Computed values

compound  system  theory  remark  length of the shortest adsorbate-to-surface O-W bond [Å]
O₂/W(110), clean surface  adsorbed as the whole molecule, 0.88 per square nanometre  rev-vdW-DF2  at best metastable, as a reacted form is lower in r2SCAN+rVV10  1.83